Calculated properties

At the HSE06+D3 level, orthorhombic Cd1 Cs1 Tb1 Te3 (space group Cmcm) shows a formation energy of -1.27 eV/atom.